DFT results

bare Co(0001), surface Co atom (bonded to H and 9 Co, and to Ge of the adsorbate; 0.1 Å above the adsorbate-free surface's top heavy atom; one of 3 alike) beside reacted GeH4 (split into GeH (on Co) and 3 × H (on Co)), coverage 1.19 per nm² / PBEsol ΔSCF on r2SCAN+rVV10 geometries (remark: its lab check passed, but had no case like this; its calibration, in a metal, may not carry over; other products may be lower; about the mean of a spin-split line) / Fermi-referenced Co 2p3/2 XPS binding energy calibrated to a single measured peak 778.23 eV
CoSi₂(111) (bare, Si-Co-Si termination), surface Co atom (bonded to 7 Si, and to Ge of the adsorbate; 0.4 Å below the adsorbate-free surface's top heavy atom) beside reacted GeCl4 (split into Cl3Ge (on Co and Si) and Cl (on Co and Si)), at a coverage of 0.91/nm² / RPBE ΔSCF on r2SCAN+rVV10 geometries (remark: its lab check passed, but had no case like this; its calibration, in a metal, may not carry over; other products may be lower) / Fermi-referenced Co 2p3/2 XPS binding energy calibrated to a single measured peak 778.73 eV